{"formula": "Be2PtMn", "sg": "#216", "xc": "r²SCAN", "E_form [eV/atom]": -0.3}
{"formula": "BaCdSi", "sg": "I41md", "xc": "r²SCAN", "E_form [eV/atom]": -0.4}
{"formula": "spinel CdY2S4", "xc": "GW (G0W0@r2SCAN)", "theoretical energy gap [eV]": 2.7}
{"formula": "RuScNi2O6", "sg": "#146", "case": "transition: Curie", "xc": "r2SCAN linear response", "θ_CW (linear response) [K]": -565, "magnon bandwidth from linear-response theory [meV]": 182, "spin wave stiffness coefficient calculated by the linear-response method [meV Å²]": 1878}
{"formula": "Ni2Pb2F15", "sg": "#1", "xc": "r²SCAN", "atomic volume [Å³/atom]": 13}
{"formula": "Al3Na4Ge3O12Br", "sg": "#218", "xc": "r²SCAN", "E_form [eV/atom]": -2.4}
{"formula": "CdCu2Ca5", "sg": "#140", "xc": "PBE", "total magnetic moment per atom [Bohr magnetons per atom]": 0.0}
{"formula": "barium triselenide", "sg": "#113", "xc": "r2SCAN+rVV10", "total magnetic moment per atom [Bohr magnetons per atom]": 0.0}
{"formula": "Mo2NiO7", "sg": "#4", "xc": "PBE", "theoretical smallest direct gap [eV]": 1.51}
{"formula": "Cs6SbOBr", "sg": "#216", "xc": "r2SCAN+rVV10", "atomic volume [Å³/atom]": 41}
{"formula": "Pd2CuZn", "sg": "Fm-3m", "case": "no spin", "xc": "r²SCAN", "B_0 [GPa]": 170}
{"formula": "Ga4B9N9S4", "sg": "P3m1", "xc": "r2SCAN+rVV10", "atomic volume [Å³/atom]": 13}